Simulation summary

[DFT (r2SCAN)] RuCuAl2 [Cmme], +2.4% uniaxial strain along [100], other dimensions held: mean NN distance = 2.551 Å, shortest center-to-vertex distance in the Cu coordination polyhedron = 2.556 Å, longest Cu bond length in the first coordination shell = 2.897 Å
[DFT (PBEsol)] cubic Al₂MgO₄ [Fd3̄m], on the lattice of MgGa2O4: mean NN distance = 1.983 Å, Al-site bond length averaged over the 6 nearest neighbours = 1.976 Å
[DFT (r2SCAN)] cubic In₃NaP₄Sr [P4̄3m], +3% biaxial strain in the (001) plane, other dimensions held: mean NN distance = 2.705 Å, shortest center-to-vertex distance in the Na coordination polyhedron = 2.644 Å, longest Na bond length in the first coordination shell = 2.644 Å
[r²SCAN+D3(BJ)] Bi5SbSe2Te7 [P3m1], +1% biaxial strain in the (0001) plane, other dimensions held: mean NN distance = 3.055 Å, shortest center-to-vertex distance in the Se coordination polyhedron = 2.904 Å, longest Se bond length in the first coordination shell = 3.120 Å
[rev-vdW-DF2] GeSc2Se2Te2, sheet: mean NN distance = 2.757 Å, separation of the outermost nuclei along the surface normal = 10.56 Å, a = 3.914 Å, Sc-site bond length averaged over the 6 nearest neighbours = 2.820 Å
[DFT (r2SCAN)] orthorhombic Co₄NiSi₁₀ [Immm], +1.6% biaxial strain in the (001) plane, other dimensions held: mean NN distance = 2.310 Å, shortest center-to-vertex distance in the Co coordination polyhedron = 2.300 Å, longest Co bond length in the first coordination shell = 2.336 Å
[DFT (PBEsol)] orthorhombic Cu₂NiRu₂ [Immm], on the lattice of Co2NiCu2: mean NN distance = 2.391 Å, Ru-site bond length averaged over the 12 nearest neighbours = 2.500 Å
[DFT (PBE)] GaAlN2 [Cm], +2.4% biaxial strain in the (001) plane, other dimensions held: mean NN distance = 1.949 Å, shortest center-to-vertex distance in the N coordination polyhedron = 1.923 Å, longest N bond length in the first coordination shell = 2.014 Å